Simulation summary

With ωB97M-V//ωB97X-D3(BJ), we obtain for the electron-attachment-induced fragmentation of vapor-phase CrOF₄ into CrOF₃⁻ and neutral F (remark: not checked against measurements; far from the other functionals) a thermochemical onset at 0 K of -2.71 eV.

With B2GP-PLYP-D3(BJ)//ωB97X-D3(BJ), we obtain for the gas-phase dissociative electron attachment e⁻ + GeCl2(PMe3) → GeCl(PMe3)⁻ + Cl (remark: not checked against measurements) a thermochemical onset at 0 K of 3.46 eV.

With ωB97M-V/SMD//B3LYP-D4, we obtain for the SiH₃-SnH₃ cluster model of SiGeSn in the second intermediate state of silicon–tin bond scission by HF₂⁻ in water (3 further explicit waters, etchant at 1 mol/L, associative path; at this point: with the bond broken and a new group on the center) a Wiberg bond index of the Si–Sn bond to the leaving group of 0.12, an IAO charge on the central Si atom of 0.92 e, an IAO partial charge of the leaving tin atom of 0.06 e and a WBI(Si–F, new bond) of 0.44.

Calculations on the gas-phase reaction Zr(NMe2)3(NEt2) → ZrH(NMe2)3 + EtN=CHMe with PBE0-D3(BJ) (remark: not checked against measurements; the saddle lies below the separated products) yield an enthalpy of activation at 298 K (one step) of 158.1 kJ mol⁻¹ and an activation entropy ΔS‡ at T = 298 K and p = 1 bar for a single step of -16 J/(mol K).

With ωB97M(2)//PBE0-D3(BJ), we obtain for the gas-phase reaction TaF5 + H2O → TaF4(OH) + HF (remark: not checked against measurements; the saddle lies below the separated products; the barrier from the reactants' complex may be much higher) a ΔH^‡ at 298 K for one step, referenced to isolated reactants of 0.7 kJ mol⁻¹.

With B3LYP-D4/C-PCM, we obtain for the SiH₂(GeH₃)-GeH₃ + H₂O₂ reaction in water (Si–Ge bond oxidation, cluster model of SiGe) (3 further explicit waters, etchant at 1 mol/L, multistep oxidation) (remark: this method missed its lab check; ωB97M-V's barriers for Ge and SiGe are far above those from measured etch rates) a free-energy increase ΔG at 25 °C between the two states identified by ωB97M-V as setting the barrier of 129.5 kJ mol⁻¹.

Calculations on an adsorbed layer of atomic nitrogen on TiSi₂(131) (C54 phase, Si/Ti-terminated, cell axes a < b < c) (1.11 nm² cell) with r²SCAN+rVV10//rev-vdW-DF2 (remark: not checked against measurements; the surface itself rearranges) yield a mean reaction energy per adsorbate for forming the adlayer from N₂(g), at 16.3 nm⁻² of -1.35 eV.

Calculations on the gas-phase reaction Hf(NEtMe)4 + NH3 → Hf(NH2)(NEtMe)3 + HNEtMe with ωB97M(2)//PBE0-D3(BJ) (remark: not checked against measurements) yield a ΔH_rxn at 298 K of 6.9 kJ mol⁻¹.